Compound & Symmetry & Method & Lattice parameter a [Å] & Lattice parameter b [Å] & Cell length c [Å] & Crystallographic density D$_{x}$ [g/cm³] & Mean distance to the closest neighbouring atom [Å] & Conventional unit cell angle β [deg] \\
\hline
monoclinic ordered Ge$_{0.875}$Si$_{0.125}$ & C2/m & GGA-PBEsol & 11.25 & 7.973 & 7.982 & 4.977 & 2.420 & 90.00 \\